Simulation summary

When Heusler TiFe₂Sn (under +3.6% shear between [001] and [110]) is calculated with DFT-HSE06, the minimum optical phonon frequency ω_min at the Γ point (imaginary modes negative) is 234.0 cm-1. When SnPbGe₂Si₈ (space group P1, #1) is calculated with DFT-PBEsol (remark: doubtful: it relaxed to a cell whose proportions differ from the given one's by over 8%), the bulk modulus B is 75 GPa. When Sc₂GeS (space group P6₃/mmc, #194) is calculated with DFT-HSE06, the minimum optical phonon frequency ω_min at the Γ point (imaginary modes negative) is 70.87 cm-1. When Cs₂NaScH₆ (space group Fm3̄m, #225) is calculated with r²SCAN+D3(BJ), the volume per atom is 18 A^3/atom. When Mg3Zn5S8 (space group P3m1) is calculated with DFT-r2SCAN, the volume per atom is 21 A^3/atom. When In₃GaP₃As (space group Pm, #6) (at a pressure of 6 GPa) is calculated with DFT (LDA), the volume per atom is 22 A^3/atom. We ran LDA (VWN) on BaPdSn (space group P6₃/mmc, #194) (with the lattice vectors of BaCuSn) and found that its density of states within about 0.2 eV of the Fermi energy is 0.950 states/eV per atom. When CdSn₃O₄ (space group Amm2, #38) (+1% (001) biaxial strain) is calculated with v2-sregTM, the density of states within about 0.2 eV of the Fermi energy is 0.045 states/eV per atom. When Ba3In4O9 (space group R32) is calculated with DFT-r2SCAN, the mean high-frequency relative permittivity is 4.306, the directionally averaged long-wavelength refractive index is 2.075 and the signed birefringence (nε − nω) is 0.047. We ran PBEsol+DMFT on Co₄Ni₄AsP₃ (space group I4mm, #107) and found that its max. long-lived d moment (PM state) is 0.058 μB, its maximum equal-time d-shell moment is 1.361 μB and its mass enhancement factor is 1.351. When Pt3Cd (space group Pm-3m) (+0.8% biaxial strain in the (001) plane) is calculated with DFT-HSE06, the minimum optical phonon frequency ω_min at the Γ point (imaginary modes negative) is 110.3 cm-1. When MgZnInSn (space group P3m1, #156) is calculated with DFT-r2SCAN, the 300 K lattice-scattering resistivity in the basal plane is 28.26 μΩ cm, the phonon-limited electrical resistivity ρc at 300 K is 18.07 μΩ cm, the electron-phonon interaction constant lambda is 0.872 and the electron mean free path (EMFP) at 300 K is 5.574 nm. When NiCu₃Ga₂ (space group P3̄m1, #164) is calculated with DFT-r2SCAN (remark: without LO-TO splitting), the highest-frequency Γ mode without LO–TO splitting is 268 cm-1. We ran DFT-r2SCAN on HfCoAl₅ (space group P4/mmm, #123) and found that its volume per atom is 16 A^3/atom. We ran DFT-r2SCAN on Zr₂Ni₂Ga (space group Cmmm, #65) (with the lattice vectors of Ti₂Ni₂Ga) and found that its mean NN distance is 2.449 Å and its average Zr-site bond length (13 nearest neighbors) is 2.766 Å. When CuScSi₂O₆ (space group R32, #155) is calculated with DFT-r2SCAN (remark: without LO-TO splitting), the highest-frequency Γ mode without LO–TO splitting is 869 cm-1. When AuZn (space group P6̄m2, #187) is calculated with HSE12s, the minimum optical phonon frequency ω_min at the Γ point (imaginary modes negative) is 139.9 cm-1. We ran DFT-r2SCAN on RhCu5 (space group Cmmm) (+1.8% shear strain between [100] and [001]) and found that its mean NN distance is 2.520 Å, its shortest Rh nearest-neighbour distance is 2.562 Å and its distance from Rh to its farthest first-shell neighbor is 2.613 Å. When CuSiSO₂ (space group Pmc2₁, #26) is calculated with r²SCAN+D3(BJ), the minimum optical phonon frequency ω_min at the Γ point (imaginary modes negative) is 60.82 cm-1. When Ni2PdInSn2 (space group Imma) is calculated with DFT-PBEsol, the density of states within about 0.4 eV of the Fermi energy is 0.412 states/eV per atom, the Voigt–Reuss–Hill shear modulus is 50.64 GPa, the isotropic Young's modulus in the Voigt–Reuss–Hill (VRH) scheme is 133.7 GPa, the maximum phonon frequency at Γ (simulation cell) is 248.5 cm-1, the enthalpy of mixing ΔH_mix from the P6/mmm end members Ni₃InSn₂ and Pd₃InSn₂ is 22.11 meV/atom and the polycrystalline Poisson's ratio ν (Hill average) is 0.320. When CsRbH₂I₄ (space group I422, #97) is calculated with DFT-HSE06, the heat of formation is -0.9 eV atom⁻¹. We ran GW (G0W0@r²SCAN) on CoNbO3 (space group R-3) and found that its theoretical electronic band gap is 0.5 eV. When InTe (indium(II) telluride) (space group Fm3̄m, #225) (under +1.5% shear between [001] and [110]) is calculated with SevenNet-l3i5 (machine-learned potential) (remark: without LO-TO splitting), the highest-frequency Γ mode without LO–TO splitting is 88 cm-1. When Ag₆TeS₆ (space group R3̄m, #166) is calculated with DFT-PBEsol (remark: without LO-TO splitting), the highest-frequency Γ mode without LO–TO splitting is 326 cm-1. When LiCu3 (space group Pm-3m) (+2.4% shear strain between [110] and [001]) is calculated with vdW-DF2, the density of states within about 0.2 eV of the Fermi energy is 0.361 states/eV per atom, the strain energy Es is 1.026 meV/atom and the shear stress τ is 0.975 GPa. We ran r²SCAN+D3(BJ) on SnPt₂S₂Te₃Se (space group Cm, #8) and found that its average distance d_avg from Se to the 3 nearest atoms is 2.555 Å and its average distance d_avg from Te to the 3 nearest atoms is 2.708 Å. We ran DFT-PBEsol on TiNbCr4 (space group F-43m) and found that its volume per atom is 13 A^3/atom. We ran PBEsol+D3 on Ca₃STe₂ (space group I4/mmm, #139) (remark: doubtful) and found that its effective mass of electrons is 0.38 m0. When BaSr₂Tl₃S₃Cl₃ (space group Cm, #8) (-1% (001) biaxial strain) is calculated with DFT-HSE06, the theoretical electronic band gap is 3.5 eV. We ran DFT-r2SCAN on Fr₂RbBiF₆ (space group Fm3̄m, #225) and found that its volume per atom is 24 A^3/atom. We ran MACE-MPA-0 (machine-learned potential) on KLiO (space group I4/mmm, #139) and found that its elastic stiffness constant C44 is 6.36 GPa, its polycrystalline Poisson's ratio ν (Hill average) is 0.332, its vL (polycrystal) is 4.699 km/s, its polycrystalline shear wave velocity is 2.359 km/s and its ΘD (elastic) is 287.7 K. We ran DFT-r2SCAN on Ag₂ZnGeTe₄ (space group I4̄2m, #121) and found that its heat of formation is -0.2 eV atom⁻¹.